DFT results

Formula  Space group  Case  Functional  Result
S2O5F2  P-421c  (301) surface  r2SCAN+rVV10  surface energy 0.1 J/m2
Be2Ni  Fddd, #70  -  DFT (r2SCAN)  bulk modulus 171 GPa
Ag2Sr5O8  I4/mmm, #139  -  DFT (r2SCAN)  density 5.78 g/cm³; energy above competing phases -15 meV/atom; cohesive energy 4.61 eV/atom
CrVC2  P4/mmm, #123  -  DFT (PBEsol)  density 6.22 g/cm³; energy above competing phases 172 meV/atom; states at Fermi level 0.73 per eV per atom
Sc2SiS  Cmcm  -  DFT (r2SCAN)  density 3.48 g/cm³; energy above competing phases 0 meV/atom; cohesive energy 5.42 eV/atom; states at Fermi level 0.44 per eV per atom
TiO(SO4)  C2/c  -  r2SCAN+rVV10  bulk modulus 79 GPa
CoNd2BaO5  Immm, #71  -  DFT (r2SCAN)  formation energy -2.9 eV/atom
double perovskite Ba2MnWO6  Fm-3m  -  hybrid DFT (HSE06)  volume 14 Å³/atom
nickel niobate  P42/mnm, #136  -  hybrid DFT (HSE06)  magnetic moment 0.0 μB/atom
InSn2Bi  Pmmn  (101) surface  r2SCAN+rVV10  surface energy 0.5 J/m2
Cu2CdSnSeS3  Cm  -  the study of doping limits (r2SCAN+rVV10, against HSE06's band edges)  n-type doping limit below the conduction-band bottom 0.222 eV; p-type doping limit above the valence-band top 0.19 eV
barylite-1O (Be2BaSi2O7)  -  start: r²SCAN  GW (G0W0@r2SCAN)  theoretical band gap 9.1 eV
spinel CdLu2Se4  -  -  DFT (r2SCAN)  energy of the cheapest swap of two unlike atoms 1.34 eV
ordered Bi2Te1.5S1.5  R-3m, #166  -  r2SCAN with spin-orbit coupling  inversion energy by r2SCAN (negative if inverted) 0.06 eV
Pr7P5Te  Cmcm, #63  -  DFT (r2SCAN)  elongation of the equilibrium shape 1.05; flatness of the equilibrium shape 1.02; share of the equilibrium shape on its main form of face 54 %; mean surface energy of the equilibrium shape 0.75 J/m²; formation energy of a 5 nm particle -1.466 eV per atom; sphericity of the equilibrium shape 0.85
Zn2Hf4N  Fd-3m, #227  (311)-oriented surface  r2SCAN+rVV10  surface energy 2.4 J/m2